Calculated properties

At the r2SCAN level, the Σ5 (210)[001] symmetric tilt coincidence-site-lattice boundary in CsCl-type NiAl with Cl occupying the Ni site (replacing nickel 0.3 Å from the grain-boundary plane, one solute atom for every 0.73 nm²) (remark: not checked against measurements) shows a segregation energy from a substitutional site in bulk NiAl (negative if bound) of -1.33 eV.